Formula  Space group  Case  Theory  Remark  Result
Fe2NF  P-4m2, tetragonal  at 5 GPa  DFT (PBEsol)  -  total magnetic moment per atom 0.72 μB/atom
arsenopyrite iron arsenic sulfide  -  -4.5% biaxial strain in the (100) plane  DFT (PBE)  doubtful  reciprocal of the direction-averaged inverse hole effective mass 0.943 mₑ; ΔE vs. the undeformed cell 80.92 meV per atom; half-trace of the in-plane stress tensor (compression negative) -21.57 GPa
Cd6SeTe5  P3m1  -  optB88-vdW  -  reciprocal of the direction-averaged inverse hole effective mass 0.133 mₑ
Tl2MgZnH6  Fm-3m, cubic  +0.8% biaxial strain in the (110) plane  DFT (PBE)  -  ΔE vs. the undeformed cell 0.502 meV per atom; half-trace of the in-plane stress tensor (compression negative) 0.758 GPa
Pb2HfTiO6  P4mm, tetragonal  -1.5% biaxial strain in the (100) plane  DFT (PBE)  -  reciprocal of the direction-averaged inverse hole effective mass 0.542 mₑ; ΔE vs. the undeformed cell 4.366 meV per atom; half-trace of the in-plane stress tensor (compression negative) -3.163 GPa
Co2Pd  P-6m2  -  DFT (PBE)  -  theoretical E_gap 0.00 eV
La3AlP  Pm-3m, cubic  -  PET-MAD-S 1.6 (machine-learned potential)  -  longitudinal wave speed c_L in a polycrystal 4.212 km s⁻¹; v_t (polycrystal) 2.391 km s⁻¹; θ_D from elastic constants 244.0 K
Hf3V2Ga3  P63/mcm, hexagonal  -  DFT (PBE)  -  maximum spin magnetic moment on a single atom 0.030 Bohr magnetons